Calculated properties

crystal	system	functional	remark	result
O2 adsorbed on bare β-Mo2N(001)	coverage 0.69 per nm², intact	r2SCAN+rVV10	the surface is metastable, as it has a lower form; at best metastable, as a reacted form is lower in r2SCAN+rVV10	net atoms-in-molecules (Bader) charge on the adsorbate -1.13 e; adsorbate-induced work-function shift, Δφ 0.32 eV; absolute Hirshfeld spin moment of the adsorbate 0.00 μ_B
atomic H adsorbed on GaN(10-10), with one F on each top Ga and one H on each top N	adsorbate loading of 1.01 per nm²	r2SCAN+rVV10	a self-trapped state could be lower; the gap nearly closes, so it's sensitive to the cell and method	net atoms-in-molecules (Bader) charge on the adsorbate 0.73 e; change in vacuum level on adsorption -1.29 eV; absolute Hirshfeld spin moment of the adsorbate 0.00 μ_B
NF3 adsorbed on H-terminated Si(100)-(2×1) with one H per dimer atom	molecularly adsorbed at 0.85 per nm²	r2SCAN+rVV10	at best metastable, as a reacted form is lower in r2SCAN+rVV10	net atoms-in-molecules (Bader) charge on the adsorbate -0.03 e; change in vacuum level on adsorption -0.03 eV
Al(CH3)2 adsorbed on Al-terminated θ-CuAl2(001) precovered with 6.8 CH3 per nm²	1.46 nm² cell	rev-vdW-DF2	the surface itself rearranges; the layer rearranges into a higher form than its reference, and a lower one may exist	net QTAIM charge on the adsorbate 0.14 e; ΔWF on adsorption -0.12 eV; ω_max of the adsorbate (harmonic) 3046 cm⁻¹
α-cristobalite SiO2(101) with 4.9 NH2 per nm² and adsorbed HF	molecularly adsorbed at 0.61 per nm²	r2SCAN+rVV10	the surface is metastable, as it has a lower form	net atoms-in-molecules (Bader) charge on the adsorbate -0.11 e; change in vacuum level on adsorption 0.36 eV
EtSH adsorbed on hydroxylated monoclinic HfO2(001), with 7.6 bridging OH per nm²	coverage 0.95 per nm², intact	r2SCAN+rVV10	-	net atoms-in-molecules (Bader) charge on the adsorbate 0.07 e; change in vacuum level on adsorption -0.66 eV
CHC(C)O adsorbed on Mo(110)	-	rev-vdW-DF2	-	net QTAIM charge on the adsorbate -2.08 e; Δφ on adsorption at 1.12 nm² per adsorbate -0.02 eV; ω_max of the adsorbate (harmonic) 2955 cm⁻¹
SiI3 adsorbed on Cu(111)	-	rev-vdW-DF2	some starts fell apart, so it may be short-lived	net QTAIM charge on the adsorbate -0.16 e; Δφ on adsorption at 0.9 nm² per adsorbate -0.25 eV; ω_max of the adsorbate (harmonic) 273 cm⁻¹